anatase-structured TiO₂–SiO₂ ordered as a (001) superlattice, 2 and 2 cation planes in turn, stress-free, space group P21/m, the ideal anatase cell's axes a ≤ b, single domain at 0 K and fixed strain by DFT (PBEsol) (remark: the same calculation in r2SCAN+rVV10 missed its lab check) => lowest principal static permittivity 10.5, middle principal static permittivity 15.8, highest principal static permittivity 17.2
bare TiN(100) surface, reaction [C4H9S]* + WF6 → F* + [C4H9S]WF5 at a full inhibitor layer of butanethiol (bound by BuSH → C4H9S* + ½ H2; 5.6 per nm²), less one molecule per cell,, 1.78 nm² supercell by r2SCAN+rVV10 (remark: not checked against measurements; an unconfirmed saddle; the reference layer relaxed to a lower form) => transition-state energy (relative to the separated reactants) -0.41 eV, activation barrier (from the adsorbed state) 0.21 eV
step in which surface-bound Al(CH₃CH(CH₂)CH₃)3 and ScI₃ react to leave Al(CH₃CH(CH₂)CH₃)3I and ScI₂ bound to the (111) face of Al₃Sc terminated by aluminum and scandium by harmonic transition-state theory on RPBE//rev-vdW-DF2 (remark: an adsorbate has partly split; no saddle, and the path may rise further) => log10 of the backward rate constant in s⁻¹ (300 °C, per site at unit coverages) 11.1
hydroxylated m-ZrO₂(1̄11), bridging OH coverage 4.5 nm⁻², MoCl5 adsorbed on a full inhibitor layer of butanethiol (bound by BuSH + OH* → C4H9S* + H2O; 3.0 per nm²), 1.33 nm² supercell by transition-state theory on r2SCAN+rVV10 (remark: not checked against measurements; with estimated vibrations) => Arrhenius activation energy of molecular desorption (400 °C) 2.22 eV, log10 of the prefactor of molecular desorption in s⁻¹ (400 °C) 17.8, log10 of the rate constant of molecular desorption in s⁻¹ (250 °C) -3.7, log10 of the rate constant of molecular desorption in s⁻¹ (400 °C) 1.1, log10 of the rate constant of molecular desorption in s⁻¹ (550 °C) 4.1
interstitial O in amorphous In-Ga oxide (In:Ga = 2:1), mean over 8 sites with 3 In + 1 Ga around the defect's anion, Fermi level at the conduction band minimum, against ½O2 by HSE06 hybrid DFT (remark: a learned potential made the glass; not checked against measurements, and a related check on crystals missed) => formation energy (charge -2) -0.55 eV
antipolar orthorhombic (Pbca) ZrO2 with Y on 6.25% of the cation sites and compensating vacancies on 1.56% of the O sites, clamped to the polar phase's (001) plane at +2% biaxial strain, in its own lowest orientation, one quasi-random Zr30Y2O63 cell by HSE06 on r2SCAN+rVV10 geometries (remark: not checked against measurements) => highest filled level relative to the polar Pca21 film's (aligned at the anions) -0.10 eV, lowest empty level relative to the polar Pca21 film's (aligned at the anions) 0.06 eV
amorphous In-Ga-Zn oxide (In:Ga:Zn = 10:1:1), O atom (neighbours In at 2.15 Å (which has 6 O), In at 2.22 Å (6 O), In at 2.26 Å (6 O), In at 2.34 Å (5 O); 3.87 Å from the defect) at an O vacancy (charge +2; the missing O was bonded to 3 In and 1 Zn; nearest metals In at 2.5 Å, In at 2.5 Å, In at 2.6 Å, Zn at 2.7 Å and In at 3.3 Å) by LAK with a full core hole on r2SCAN geometries (remark: such values missed their lab check; a learned potential made the glass) => shift of the onset of the O K-edge absorption (relative to the same atom without the defect) 0.03 eV, shift of the centroid of the O K-edge absorption (relative to the same atom without the defect) -0.01 eV
amorphous oxide with a metal composition of In:Ga:Zn = 5:1:6, Zn atom (bonded to 4 O; 2.33 Å from the defect) at interstitial H (charge -1; as a hydroxyl; nearest metals Zn at 2.3 Å, In at 2.6 Å, In at 2.8 Å, Zn at 2.9 Å and In at 2.9 Å) by r2SCAN meta-GGA (remark: not checked against measurements; a learned potential made the glass; it may ionize in a larger cell; metals trap two of the electrons, and in HSE06 such forms are almost never as stable as charge +1; without the cell's charged background, about 0.2 eV higher per unit of positive charge; with the core hole its sign may differ) => initial-state Zn 1s binding-energy shift (relative to its element's mean in the defect-free film) 0.16 eV, initial-state Zn 1s binding-energy shift (relative to the same atom without the defect) 0.01 eV
amorphous phase of HfO₂, one Ar atom, saddle-point configuration at one amorphous cell's Hf4O4 ring bottleneck, nearest atom 1.78 Å from the center in the gas-free matrix, minimum penetrant–matrix distance Ar–O 2.40 Å by r2SCAN+rVV10 (remark: a learned potential made the glass; bonds of the glass change; a lower path may be missing) => Bader charge of Ar -0.01 e, largest displacement of an atom of the glass 1.02 Å, strain energy of the glass 2.23 eV
hydroxyl-covered α-Al₂O₃(0001) surface bearing 15.3 bridging OH groups nm⁻², reaction O-H* + GaEt3 → O-GaEt2* + C2H6 (first ligand exchange), 1.37 nm² surface cell by transition-state theory on r2SCAN+rVV10 (remark: this method missed its lab check on barriers; a higher saddle may lie on the way; a lower path may exist) => log10 of the rate constant of crossing the barrier in s⁻¹ (from the adsorbed state, 100 °C) -3.9, log10 of the rate constant of crossing the barrier in s⁻¹ (from the adsorbed state, 200 °C) -0.2, log10 of the rate constant of crossing the barrier in s⁻¹ (from the adsorbed state, 300 °C) 2.2, log10 of the rate constant of crossing the barrier in s⁻¹ (from the adsorbed state, 400 °C) 3.9
O₂_S in free-standing monolayer 1T-ZrS₂ by r2SCAN+rVV10 (remark: the carrier is lower when delocalised; the same atoms are lower as another defect; one charge is never the lowest in HSE06 (negative U); such values missed their lab check) => transition level above valence band (+2/+1) -0.08 eV, transition level below conduction band (+2/+1) 1.61 eV, transition level relative to the vacuum level (+2/+1) -6.88 eV, transition level above valence band (+1/0) -0.47 eV, transition level below conduction band (+1/0) 2.01 eV, transition level relative to the vacuum level (+1/0) -7.27 eV
β-gallia, Cuᵢ migration, path: the lowest for long-range travel along one line, charge +1 by r2SCAN meta-GGA (remark: not checked against measurements) => migration barrier 0.20 eV, migration volume (positive if pressure raises the barrier) -0.4 Å³, slope of the migration barrier with tensile biaxial strain in the (001) plane 8 meV/%, slope of the migration barrier with tensile strain under uniaxial stress along [100] -3 meV/%
fluorinated anatase TiO₂(101) (10.3 F nm⁻²), reaction Ti(acac)* + 3 F* → Ti vacancy + TiF3(acac)(g) at a top Ti atom (originally bonded to 4 O and 2 F), 1.16 nm² surface cell by r2SCAN+rVV10 (remark: not checked against measurements) => desorption energy of the etch product 3.78 eV
aqueous oxidation of the Si-Si bond of SiH(OH)-SiH2 in the ring SiH(OH)(SiH2)4 (a cluster model of amorphous silicon) by HO2⁻, 3 extra explicit H2O, [etchant] = 1 M, multistep oxidation pathway by ωB97M-V/C-PCM//B3LYP-D4 (remark: this method missed its lab check) => Gibbs energy barrier at 25 °C (largest rise from the reactants or any minimum reached first) 25.2 kJ/mol, log10 of the Eyring rate per bond in s⁻¹ (25 °C, 1 mol/L of etchant) 8.4
the reaction cyclo[C(CH3)(SiH2)CHCHCHCH]* → (MeCp)* + SiH2* on Si-terminated PtSi(011) (axes b < a < c) by harmonic transition-state theory on RPBE//rev-vdW-DF2 => log10 of the forward rate constant in s⁻¹ (200 °C) 4.2, log10 of the forward rate constant in s⁻¹ (300 °C) 6.0, log10 of the forward rate constant in s⁻¹ (400 °C) 7.2, log10 of the backward rate constant in s⁻¹ (300 °C, per site at unit coverages) 6.3
wurtzite Al₀.₇₅Sc₀.₂₅N alloyed with Be at 8.33% of the metal sites and O at 8.33% of the non-metal sites, stress-free, Al₃₂Sc₁₂Be₄N₄₄O₄ SQS supercell, one configuration by HSE06 hybrid DFT => static permittivity perpendicular to c (at fixed strain) 8.76, static permittivity along c (at fixed strain) 11.87
dissociative electron attachment to gas-phase Te(NH₂)₂ forming NH₂⁻ and Te(NH₂) by ωB97M-V//ωB97X-D3(BJ) (remark: not checked against measurements) => thermochemical threshold energy at 0 K 1.62 eV
amorphous In-Ga-O (In:Ga = 1:5) containing one interstitial H₂ molecule, averaged over void-adjacent sites by HSE06 + transition-state theory with r2SCAN prefactors (remark: a learned potential made the glass; not checked against measurements) => log10 of the lowest-barrier hop's rate per second (charge 0, from H2 to one H on metal and a hydroxyl, at 100 °C) 1.7, log10 of the lowest-barrier hop's rate per second (charge 0, from H2 to one H on metal and a hydroxyl, at 250 °C) 4.7, log10 of the lowest-barrier hop's rate per second (charge 0, from H2 to one H on metal and a hydroxyl, at 400 °C) 6.4
isolated neutral Sb–W atom pair, lowest state found, V(r)/(Z_1Z_2e²/4πε_0r) by scalar-relativistic r2SCAN (remark: not checked against measurements; lacks spin-orbit coupling, which matters here) => screening function (1.8 Å apart) 0.000260, screening function (2 Å apart) 3.48e-05, screening function (2.2 Å apart) -7.33e-05, screening function (2.4 Å apart) -0.000116
gas-phase dissociation AlH2Et⁺ → AlHEt + H⁺ by ωB97M-V//ωB97X-D3(BJ) (remark: not checked against measurements) => dissociation energy at 0 K 8.22 eV
Ni in place of one Ir atom 0.8 Å below the Si-terminated IrSi(011) surface, axes b < a < c by rev-vdW-DF2 => height of Ni above the clean surface's top atoms -0.84 Å, displacement of Ni from the lattice site 0.02 Å, distance from Ni to the nearest Si 2.35 Å, distance from Ni to the nearest Ir 2.74 Å, Bader charge of Ni -0.16 e, largest displacement of a host atom 0.10 Å
reduced-density amorphous InGaZnO₄ (ρ = 4.75 g cm⁻³), Ga atom (bonded to 4 O at 1.81 to 1.91 Å), pristine structure from quench run 5 by r2SCAN meta-GGA (remark: such values missed their lab check; a learned potential made the glass) => quadrupole coupling C_Q of ⁷¹Ga 12.5 MHz, field-gradient asymmetry η 0.52
aqueous oxidation of the Si-Si bond of SiHF-Si on an edge of a ten-atom cage cut from silicon and capped with H, as on a (100) face (a cluster model of silicon) by peracetic acid, 3 extra explicit H2O, [etchant] = 1 M, multistep oxidation pathway by ωB97M-V/C-PCM//B3LYP-D4 (remark: this method missed its lab check; the change with temperature is unreliable; a structure keeps a stray imaginary mode) => log10 of the Eyring rate per bond in s⁻¹ (80 °C, 1 mol/L of etchant) -1.6
substitution step from [WO(O₂)₂(OH)(H₂O)]⁻ to [WO(HO₂)(O₂)₂(H₂O)]⁻ in water (H₂O₂ consumed, H₂O released), ligand, in any protonation state: peroxide by r2SCAN-D4/SMD//B3LYP-D4 with 12 explicit outer waters (remark: not checked against measurements, and ωB97M-V/SMD's mean absolute error on binding constants is 1.8 log units) => log10 of the equilibrium constant at 25 °C -1.0